Crystal, Space group, System, Theory, Result
V2Ca2O7, "P-1, No. 2", -, r²SCAN, total (electronic + ionic) dielectric constant 13.6
AgMg2InTe4, I-42m, (101) surface, r²SCAN, surface energy σ 0.39 J m⁻²